First-principles data

Crystal & Case & Theory & Remark & Result \\
\hline
CCHC(O)CHCC adsorbed on Rh(211) & - & optB88-vdW//rev-vdW-DF2 & the same calculation in rev-vdW-DF2 missed its lab check & formation energy (gas-phase references: CH$_4$, H$_2$O, H$_2$) 6.90 eV \\
CH$_2$CHC(C)O/Ru(10-15) adsorption system & - & optB88-vdW//rev-vdW-DF2 & the same calculation in rev-vdW-DF2 missed its lab check & formation energy (gas-phase references: CH$_4$, H$_2$O, H$_2$) 2.87 eV \\
BN(C(CH$_3$)(NCH$_3$))(CH$_3$)/Cu(111) & - & optB88-vdW//rev-vdW-DF2 & the same calculation in rev-vdW-DF2 missed its lab check & formation energy (gas-phase reference states: BH$_3$, NH$_3$, CH$_4$, H$_2$) 2.72 eV \\
F at an interstitial site in low-density amorphous InGaZnO$_4$, ρ = 5.24 g cm⁻³ & fluoride when the charge is -1, F bridging Zn, Zn and In at 2.13, 2.17 and 2.28 Å respectively, Fermi level at the CB minimum, μ_F taken from ½F$_2$ & HSE06 hybrid DFT & a learned potential made the glass; not checked against measurements; one site in one model & E$_f$ (q = -1) -3.10 eV \\